Relaxed structures from a DFT study of the gas-phase insertion Si(CH3)4 + SiHCl → CH3SiHClSi(CH3)2CH3

They can include metastable forms and fragments. Learned potentials proposed many of the starting structures.

A free molecule (4 C, 1 Cl, 13 H and 2 Si atoms, singlet), relaxed in ωB97X-D3(BJ):
20
pbc="F F F"
C -0.034 -0.252 -2.813
H 0.538 0.68 -2.956
H 0.682 -1.081 -2.696
H -0.63 -0.435 -3.72
Si -1.125 -0.11 -1.305
H -2.13 0.968 -1.52
Cl -2.212 -1.88 -1.135
Si 0.05 0.116 0.692
C 1.062 1.697 0.656
H 1.782 1.693 -0.178
H 1.634 1.812 1.592
H 0.418 2.583 0.545
C 1.181 -1.372 0.851
H 1.918 -1.404 0.033
H 1.735 -1.342 1.803
H 0.601 -2.308 0.821
C -1.175 0.154 2.109
H -1.799 -0.754 2.108
H -1.845 1.025 2.035
H -0.652 0.209 3.078
